Computed values

(100) C₅H₈O₅Zn surface in P2₁/c, No. 14, H termination above H by r2SCAN+rVV10 → cleavage energy Ecl 13.5 meV/Å², direction-averaged surface stress (tensile positive) 0.0 N/m
(010) C₁₀H₁₅CaNO₉P₂ surface in P1̄, No. 2, 2 H (out of 3 H) termination above O, H, H (out of 3 H), H₂O₂, H, C₂H and C₄HO₄ by r2SCAN+rVV10 → cleavage energy Ecl 36.6 meV/Å², height of occupied surface states above the valence-band maximum (VBM) 0.44 eV, direction-averaged surface stress (tensile positive) 0.0 N/m
(010) C₃₂H₂₈CaO₁₄PbS₄ surface in C2/m, No. 12, 2 O (out of C₂O₂) termination above S (out of C₂S), 2 H, 2 C (out of C₂S), 2 C, 2 H, 2 C (out of C₂O₂) and 2 C by r2SCAN+rVV10 → cleavage energy Ecl 24.9 meV/Å², direction-averaged surface stress (tensile positive) 0.1 N/m
(100) SiSeS surface in P2₁/c, No. 14, Se termination above S by r2SCAN+rVV10 → cleavage energy Ecl 14.1 meV/Å², direction-averaged surface stress (tensile positive) 0.0 N/m
(0001) HgGa₂Se₂ surface in R3̄m, No. 166, a half layer of Hg termination above Se by r2SCAN+rVV10 → cleavage energy Ecl 35.2 meV/Å², direction-averaged surface stress (tensile positive) -0.2 N/m
CdI2-type SiS2 in P-3m1, (0001) surface, ending in S over Si by r2SCAN+rVV10 → cleavage energy Ecl 18.9 meV/Å², direction-averaged surface stress (tensile positive) -0.1 N/m
claudetite II (arsenic trioxide), (001)-oriented surface, AsO termination above AsO and O by r2SCAN+rVV10 → cleavage energy Ecl 19.6 meV/Å², direction-averaged surface stress (tensile positive) -0.1 N/m
(0001) PbSb₂Te₄ surface in R3̄m, No. 166, Te termination above Sb by r2SCAN+rVV10 → cleavage energy Ecl 20.1 meV/Å², direction-averaged surface stress (tensile positive) 0.2 N/m
(0001) Bi₃TeS₂ surface in P3̄m1, No. 164, S termination above Bi by r2SCAN+rVV10 → cleavage energy Ecl 18.2 meV/Å², direction-averaged surface stress (tensile positive) 0.2 N/m
(201̄) MnTa₂Te₆ surface in C2/m, No. 12, Te termination above 2 Te by r2SCAN+rVV10 → cleavage energy Ecl 28.0 meV/Å², direction-averaged surface stress (tensile positive) 0.6 N/m
(0001) Bi₃Te₄ surface in R3̄m, No. 166, Te termination above Bi by r2SCAN+rVV10 → cleavage energy Ecl 21.2 meV/Å², direction-averaged surface stress (tensile positive) 0.4 N/m
(0001) WMo₂O₈ surface in P3̄m1, No. 164, O termination above Mo by r2SCAN+rVV10 → cleavage energy Ecl 37.7 meV/Å², direction-averaged surface stress (tensile positive) -0.3 N/m
(0001) Ba₂Pt surface in R3̄m, No. 166, Ba termination above Pt by r2SCAN+rVV10 → cleavage energy Ecl 34.2 meV/Å², direction-averaged surface stress (tensile positive) 0.0 N/m
YAlC in Cmcm, (010) surface, ending in Al over YC by r2SCAN+rVV10 → cleavage energy Ecl 227.1 meV/Å², direction-averaged surface stress (tensile positive) 0.7 N/m
(0001) tin diselenide surface in R3̄m, No. 166, Se termination above Sn by r2SCAN+rVV10 → cleavage energy Ecl 16.8 meV/Å², direction-averaged surface stress (tensile positive) 0.1 N/m
(0001) 2H-niobium diselenide surface in P6₃/mmc, No. 194, Se termination above Nb by r2SCAN+rVV10 → cleavage energy Ecl 23.5 meV/Å², direction-averaged surface stress (tensile positive) 0.1 N/m